Simulation summary

InGaZnO4 (amorphous, quench rate = 3 K/ps), Zn atom (bonded to 4 O; 2.88 Å from the defect) at an O vacancy holding one H (charge +1; as H on metal; the missing O was bonded to 2 In, 1 Ga and 1 Zn; nearest metals Ga at 1.6 Å, Zn at 2.0 Å, In at 2.2 Å, In at 2.6 Å and Zn at 3.3 Å) / r2SCAN (remark: such values missed their lab check; a learned potential made the glass) / ⁶⁷Zn quadrupole coupling constant (C_Q) 16.8 MHz / electric field gradient asymmetry parameter 0.52